Calculations on AgBi(SeO4)2 (I-4) with r2SCAN yield an electron Frohlich coupling of 2.98, an electron polaron binding of 118 meV, an electron polaron mass of 1.2 m_e, a hole Frohlich coupling of 6.71 and a mean longitudinal polar phonon of 38 meV.